gallium nitride (GaN), migration of the Si interstitial, charge state +4 by RPA+ on HSE06's orbitals (remark: In r2SCAN another form that isn't compact lies up to 0.1 eV below the one that the barrier counts from; this method missed its lab check) -> migration barrier (within the (0 0 1) plane) 2.01 eV
zinc oxide (ZnO), migration of the Ge interstitial, charge state +2 by HSE (remark: In r2SCAN a form with the displaced host atom further from the guest, or the host further rearranged, lies up to 0.3 eV below the lowest compact form) -> migration barrier (within the (0 0 1) plane) 0.72 eV
rhombohedral lithium tantalate, migration of the Ni interstitial, charge state 0 by r²SCAN (remark: this method missed its lab check) -> migration barrier (within the (0 0 1) plane) 0.69 eV
rock-salt strontium telluride, Te diffusion via vacancies, charge state +2 by RPA+ on r²SCAN's orbitals (remark: not checked against measurements) -> migration barrier (one hop, over the shortest distance, 4.74 Å) 1.78 eV
fluorite-type calcium fluoride in Fm-3m, migration of the Si interstitial, charge state 0 by HSE -> migration barrier (in all three dimensions) 0.43 eV
zinc-blende ZnS in F-43m, migration of the K interstitial, charge state +1 by HSE (remark: The lowest form's or the saddle's largest moves, in the smaller cell and then in HSE06, add up to over 0.8 Å, so HSE06's value is less sure) -> migration barrier (in all three dimensions) 0.29 eV
rhombohedral LAO, La diffusion via vacancies, charge state -3 by RPA+ on HSE06's orbitals (remark: In 80 sites r2SCAN's value is 5.07 eV, so it may not be converged with the cell's size; r2SCAN's value in the smaller cell, where this and the later corrections are taken, differs from the larger cell's by 0.32 eV; not checked against measurements) -> migration barrier (one hop, over the shortest distance, 3.79 Å) 5.22 eV
bulk 2H-tungsten diselenide in P6_3/mmc, migration of the Cl interstitial, charge state -1 by HSE (remark: r2SCAN's barrier changed by -0.29 eV from the smaller supercell to the larger, so it may not be converged in the cell's size) -> migration barrier (within the (0 0 1) plane) 1.71 eV